Computed values

hybrid DFT (HSE06) gives LiCd2AlTe4 (No. 121) a magnetic moment of 0.00 μ_B/atom.